| crystal | symmetry | functional | bulk modulus [GPa] | experimental value |
|---|---|---|---|---|
| Rb4Nb2OS10 | No. 29 | r2SCAN+rVV10 | 21 | - |
| Ti6C3O2 | C2/m | DFT-r2SCAN | 213 | - |
| Al2(SeO3)3 | P63/m | DFT-r2SCAN | 43 | - |
| D019 TiAl3 | - | DFT-r2SCAN | 114 | TiAl3 (tI8, I4/mmm): bulk modulus 105.6 GPa (polycrystal, average of single-crystal constants) |
| BaRh2GaP | No. 107 | DFT-r2SCAN | 74 | - |
| Bi6VO12 | R-3 | DFT-r2SCAN | 86 | - |
| SrLu2O4 | No. 63 | DFT-r2SCAN | 139 | - |
| Sc3IrGa2Al3 | No. 189 | DFT-r2SCAN | 110 | - |
| SrGe2F6 | No. 15 | DFT-r2SCAN | 17 | - |
| Ag6MoF12 | No. 148 | DFT-r2SCAN | 41 | - |
| Pd5Cu2Te | No. 139 | DFT-r2SCAN | 159 | - |
| CaLaNi2Si4 | No. 38 | DFT-r2SCAN | 107 | - |
| CaAu4Ge2 | No. 12 | DFT-r2SCAN | 86 | - |
| Ba6PtP2 | No. 12 | r2SCAN+rVV10 | 15 | - |
| Ru9Al3B8 | P-62m | DFT-r2SCAN | 286 | - |
| Ca2ZnSb2 | No. 36 | r2SCAN+rVV10 | 40 | - |
| ZrCu7Ga5 | No. 44 | DFT-r2SCAN | 137 | - |
| Y3InN | No. 194 | DFT-r2SCAN | 72 | - |
| Ca2Pt3O8 | R-3m | DFT-r2SCAN | 133 | - |
| Nb2W3Mo4 | P-3m1 | DFT-r2SCAN | 267 | - |
| InS | No. 160 | r2SCAN+rVV10 | 31 | - |
| Ba4Zn3Ga2 | No. 12 | DFT-r2SCAN | 25 | - |
| HfZrPd | No. 123 | DFT-r2SCAN | 137 | - |
| PrMgNi4H4 | No. 31 | DFT-r2SCAN | 117 | - |